Simulation summary

NiSi in Pnma, cleavage on the (001) plane, MnP-type structure, axes b < a < c, cut between atomic planes 0.93 Å apart, with Si outermost on both sides, reconstructed in a cell of 5.11 × 6.69 Å | RPBE on rescaled r²SCAN geometries (remark: not checked against measurements) | relaxed work of separation (both faces together, for the lowest structure found in r2SCAN) 3.13 J/m²
AlN(10-10), with one NH2 on each top Al and one H on each top N, after adsorbing 2.2 HF per nm², A = 0.93 nm² per surface cell | HSE06//r²SCAN+rVV10 | highest occupied level of the slab's upper half (relative to vacuum) -6.02 eV | lowest unoccupied level of the slab's upper half (relative to vacuum) -0.90 eV
CH₃ adlayer on Si-terminated MnP-type RhSi(011) (b < a < c), lateral cell area: 1.58 nm² | r²SCAN+rVV10//rev-vdW-DF2 (remark: not checked against measurements; a forced packing, past saturation) | mean adsorption energy per adsorbate (negative if bound) (11.4 per nm²) -1.61 eV
a regular O atom near the interface of amorphous HfO2 on amorphous InGa3Zn2O8, 2.0 Å into the amorphous HfO2 from interface 2, total charge +1, reaction: O-H → H on another O, sought towards the channel's middle | DFT-r2SCAN (remark: one path at one site in one model; not checked against measurements) | forward barrier 0.99 eV | reverse barrier 0.53 eV | reaction energy (final less initial state) 0.47 eV